Calculated properties

Within r2SCAN+rVV10, 6-atom Mo cluster on the Cu(100) surface (prior to any reaction with the substrate) (remark: this method missed its lab check) is found to have an energy of the heaped or upright form less the flat-lying form of 1.26 eV.
Within PBEsol, Nb_5 adsorbed on a 2D h-BN monolayer (prior to any reaction with the substrate) (remark: the same calculation in r2SCAN+rVV10 missed its lab check) is found to have an energy of the heaped or upright form less the flat-lying form of -0.54 eV.
4-atom Ni cluster on the Ti(0001) surface (prior to any reaction with the substrate) was studied in r2SCAN+rVV10 (remark: this method missed its lab check; the slab's magnetism may be an artefact), where its energy of the heaped or upright form less the flat-lying form equals 2.04 eV.
6-atom Rh cluster on the Ir(111) surface (prior to any reaction with the substrate) was studied in PBEsol (remark: the same calculation in r2SCAN+rVV10 missed its lab check; a larger cell may hold a lower, longer shape), where its energy of the heaped or upright form less the flat-lying form equals 1.29 eV.
Within r2SCAN+rVV10, Pt_4 on Ru(0001)-(2×2)-O (0.25 ML, hcp sites) (prior to any reaction with the substrate) (remark: this method missed its lab check; a larger cell may hold a lower, longer shape; rests on an intact structure that is metastable against reacting with the surface; the slab's magnetism may be an artefact) is found to have an energy of the heaped or upright form less the flat-lying form of 0.73 eV.
Within PBEsol, a 4-atom In cluster on Si(111), with one H on each top Si atom (unreacted with the surface) (remark: the same calculation in r2SCAN+rVV10 missed its lab check; a larger cell may hold a lower, longer shape; rests on an intact structure that is metastable against reacting with the surface) is found to have an energy of the heaped or upright form less the flat-lying form of 0.09 eV.
a 3-atom Co cluster on monolayer WS2 (unreacted with the surface) was studied in r2SCAN+rVV10 (remark: this method missed its lab check; rests on an intact structure that is metastable against reacting with the surface), where its energy of the heaped or upright form less the flat-lying form equals 0.08 eV.
a 5-atom copper cluster on oxygen-covered Mo(110) (1/2 monolayer, three-fold hollows, 2×1) (prior to any reaction with the substrate) was studied in r2SCAN+rVV10 (remark: this method missed its lab check; a larger cell may hold a lower, longer shape), where its energy of the heaped or upright form less the flat-lying form equals 0.41 eV.
Within RPBE, Mo_5/NH-TiN(111) (full NH layer on the next N sites) (prior to any reaction with the substrate) (remark: the same calculation in r2SCAN+rVV10 missed its lab check; rests on an intact structure that is metastable against reacting with the surface; an idealized termination) is found to have an energy of the heaped or upright form less the flat-lying form of -4.00 eV.
6-atom Cu cluster on the clean buckled-dimer Ge(100)-p(2×2) surface (prior to any reaction with the substrate) was studied in HSE06+D3(BJ)//r2SCAN+rVV10 (remark: the same calculation in r2SCAN+rVV10 missed its lab check; an atom lies within the surface), where its energy of the heaped or upright form less the flat-lying form equals -0.16 eV.
a 4-atom Al cluster on a free monolayer of MoS2, with one top S in 16 missing (unreacted with the surface) was studied in HSE06+D3(BJ)//r2SCAN+rVV10 (remark: the same calculation in r2SCAN+rVV10 missed its lab check; the flat form isn't level), where its energy of the heaped or upright form less the flat-lying form equals -0.44 eV.
Within PBEsol, a cluster of 3 Ag atoms on α-cristobalite SiO₂(101) with 4.9 surface F per nm² (prior to any reaction with the substrate) (remark: the same calculation in r2SCAN+rVV10 missed its lab check) is found to have an energy of the heaped or upright form less the flat-lying form of -0.01 eV.
Within r2SCAN+rVV10, Sb_5 on clean monoclinic HfO₂(1̄11) (prior to any reaction with the substrate) (remark: this method missed its lab check) is found to have an energy of the heaped or upright form less the flat-lying form of -0.12 eV.
Within RPBE, a 3-atom Ni cluster on bare W-terminated WC(0001) (prior to any reaction with the substrate) (remark: the same calculation in r2SCAN+rVV10 missed its lab check) is found to have an energy of the heaped or upright form less the flat-lying form of 2.19 eV.
the Mo2 cluster on a (0001)-oriented α-Al₂O₃ substrate fluorinated to a surface density of 15.3 bridging F/nm² (prior to any reaction with the substrate) was studied in r2SCAN+rVV10 (remark: this method missed its lab check), where its energy of the heaped or upright form less the flat-lying form equals 0.01 eV.
a 3-atom platinum cluster supported on the bare (101̄0) surface of wurtzite ZnO (prior to any reaction with the substrate) was studied in PBEsol (remark: the same calculation in r2SCAN+rVV10 missed its lab check; rests on an intact structure that is metastable against reacting with the surface; the flat form isn't level), where its energy of the heaped or upright form less the flat-lying form equals 0.62 eV.
an adsorbed platinum cluster of 5 atoms on clean GaN(101̄0) (prior to any reaction with the substrate) was studied in PBEsol (remark: the same calculation in r2SCAN+rVV10 missed its lab check; a larger cell may hold a lower, longer shape), where its energy of the heaped or upright form less the flat-lying form equals 0.07 eV.
a 4-atom Au cluster on bare β-Si3N4(0001) (unreacted with the surface) was studied in rev-vdW-DF2 (remark: the same calculation in r2SCAN+rVV10 missed its lab check; the surface is metastable, as it has a lower form; the flat form isn't level), where its energy of the heaped or upright form less the flat-lying form equals 0.01 eV.
a 4-atom Ag cluster on bare AlN(10-10) (unreacted with the surface) was studied in PBEsol (remark: the same calculation in r2SCAN+rVV10 missed its lab check), where its energy of the heaped or upright form less the flat-lying form equals 0.53 eV.
an adsorbed gold cluster of 4 atoms on graphene (prior to any reaction with the substrate) was studied in r2SCAN+rVV10 (remark: this method missed its lab check), where its energy of the heaped or upright form less the flat-lying form equals -0.48 eV.
an adsorbed gold cluster of 6 atoms on clean ZrN(100) (prior to any reaction with the substrate) was studied in PBEsol (remark: the same calculation in r2SCAN+rVV10 missed its lab check; a larger cell may hold a lower, longer shape), where its energy of the heaped or upright form less the flat-lying form equals 0.98 eV.
a 5-atom Al cluster on bare β-Mo₂N(001) (prior to any reaction with the substrate) was studied in PBEsol (remark: the same calculation in r2SCAN+rVV10 missed its lab check), where its energy of the heaped or upright form less the flat-lying form equals 1.10 eV.
6-atom aluminum cluster on the (111) surface of aluminum (prior to any reaction with the substrate) was studied in r2SCAN+rVV10 (remark: this method missed its lab check; a larger cell may hold a lower, longer shape), where its energy of the heaped or upright form less the flat-lying form equals 0.57 eV.
6-atom Sn cluster on the W(110) surface (prior to any reaction with the substrate) was studied in PBEsol (remark: the same calculation in r2SCAN+rVV10 missed its lab check; a larger cell may hold a lower, longer shape), where its energy of the heaped or upright form less the flat-lying form equals 1.34 eV.
a 6-atom Ru cluster on bare θ-TaN(0001), ending in Ta (unreacted with the surface) was studied in r2SCAN+rVV10 (remark: this method missed its lab check; the program warned about an electronic state; the slab's magnetism may be an artefact), where its energy of the heaped or upright form less the flat-lying form equals 3.41 eV.
Ag2 adsorbed on single-layer 1T-HfS₂ (prior to any reaction with the substrate) was studied in HSE06+D3(BJ)//r2SCAN+rVV10 (remark: the same calculation in r2SCAN+rVV10 missed its lab check; the program warned about an electronic state), where its energy of the heaped or upright form less the flat-lying form equals 0.24 eV.
Within PBEsol, 4-atom Mo cluster on the Ag(111) surface (prior to any reaction with the substrate) (remark: the same calculation in r2SCAN+rVV10 missed its lab check; rests on an intact structure that is metastable against reacting with the surface) is found to have an energy of the heaped or upright form less the flat-lying form of 0.83 eV.
Within PBEsol, a 3-atom Ir cluster on monolayer MoTe2 (unreacted with the surface) (remark: the same calculation in r2SCAN+rVV10 missed its lab check; rests on an intact structure that is metastable against reacting with the surface; the flat form isn't level) is found to have an energy of the heaped or upright form less the flat-lying form of -0.11 eV.
Within rev-vdW-DF2, a 6-atom Mo cluster on monolayer 1T-PtSe2 (unreacted with the surface) (remark: the same calculation in r2SCAN+rVV10 missed its lab check; a larger cell may hold a lower, longer shape; rests on an intact structure that is metastable against reacting with the surface; the flat form isn't level) is found to have an energy of the heaped or upright form less the flat-lying form of -2.12 eV.
a 3-atom Cu cluster on monolayer MoSe2 (unreacted with the surface) was studied in r2SCAN+rVV10 (remark: this method missed its lab check), where its energy of the heaped or upright form less the flat-lying form equals -0.29 eV.
the Cu_4 cluster on H-terminated 4H-SiC(0001) (one H per top-layer Si atom) (prior to any reaction with the substrate) was studied in PBEsol (remark: the same calculation in r2SCAN+rVV10 missed its lab check; rests on an intact structure that is metastable against reacting with the surface; the heaped form may be barely stable, or a saddle), where its energy of the heaped or upright form less the flat-lying form equals 0.31 eV.
Within PBEsol, 6-atom Ir cluster on the Pt(111) surface (prior to any reaction with the substrate) (remark: the same calculation in r2SCAN+rVV10 missed its lab check) is found to have an energy of the heaped or upright form less the flat-lying form of 0.73 eV.